Calculated properties

orthorhombic SnHfO4 in Cmmm, at 3 GPa / TM / volume: 12.2 Å³ per atom
triclinic InHHfF6 in P1 / HSE06 / volume: 20.1 Å³ per atom
half-Heusler ScPtSb in F-43m / PET-OMAD-S (machine-learned potential) / volume: 21.0 Å³ per atom
monoclinic BiIn4CaSb in Cm / HSE06 (remark: doubtful: it relaxed to a cell whose proportions differ from the given one's by over 8%) / volume: 28.3 Å³ per atom
rhombohedral B5PAsSb3 in R3m, -1.5% biaxial strain in the (10-10) plane / HSE06 / volume: 15.3 Å³ per atom
tetragonal Al3BN2P2 in P-4m2, at 8 GPa / PET-OMAD-S+D3(BJ) (machine-learned potential) / volume: 12.0 Å³ per atom
rhombohedral ZnTa2C in R-3m / PET-MAD-S 1.6 (machine-learned potential) / volume: 14.0 Å³ per atom
cubic NbAu3Te4 in P-43m / PBEsol / volume: 29.7 Å³ per atom